BEEF-vdW predicts that Si substituting for C (next to 1 H) in ZnC4H2O4 [C2/c] (1 in 16) (remark: doubtful: it includes the strain energy of another functional's geometry) has a ΔE_sub of 1.48 eV.
HSE predicts that LaRhNiP₂(100) [P4/nmm, #129] (slab thickness = 8.1 Å) has a theoretical band gap Eg of 0.00 eV.
r²SCAN predicts that Sr₃PbCu₂O₆ [C2, #5] (remark: doubtful: the cells may be in different spin or electronic states, so their differences needn't come from the stated change) has a theoretical band gap Eg of 0.97 eV.
DFT-LDA predicts that cesium pentafluoroaluminate [P4/mmm, #123] has an elastic tensor component C44 of 25.68 GPa, a ν (Hill average) of 0.270, a longitudinal sound velocity vl (polycrystalline) of 3.930 km/s, a transverse sound velocity vt of the polycrystalline aggregate of 2.206 km/s and a Debye temperature from elastic constants of 276.5 K.
HSE predicts that the Ti_Sc defect (site 2 of 2) in yttrium scandate [R3, #146] (1-in-8 replacement) has a ΔE_sub of 1.75 eV.
HSEsol gives CoNiCu₃Al₅(110) [P4mm, #99] (slab thickness = 4.1 Å) a density of states within about 0.2 eV of the Fermi energy of 0.315 states/eV per atom and a maximum site-projected spin moment of 1.727 Bohr magnetons.
GGA-PBEsol gives MgRh2In [Cmcm] a density of states within about 0.4 eV of the Fermi energy of 0.374 states/eV per atom.
TM gives the (11-20) surface of NaCd4P3 [R-3m] (8.6 Å film) (remark: doubtful: it includes the strain energy of another functional's geometry) a γ_surf of 0.64 J/m^2.
WC gives the Cu_Al defect in 3R-silver aluminate (1-in-7 replacement) (remark: doubtful: it includes the strain energy of another functional's geometry) a ΔE_sub of 6.74 eV.
r²SCAN gives the Pb_Au defect in BaAgAuS₂ [C2/m, #12] (1-in-6 replacement) a theoretical maximum bandgap in the neighbourhood of the Fermi energy of 1.697 eV and a theoretical electronic gap between occupied and empty levels of 0.000 eV.
MEAM (force field) gives CoCu₈ [I4/mmm, #139] a lowest zone-center optical phonon frequency (negative if imaginary) of 135.1 cm⁻¹.
DFT-LDA predicts that a neutral As-on-P antisite (site 4 of 4) in Al2PAs [R3m] (48-atom cell) has a theoretical maximum bandgap in the neighbourhood of the Fermi energy of 1.215 eV and a theoretical electronic gap between occupied and empty levels of 1.215 eV.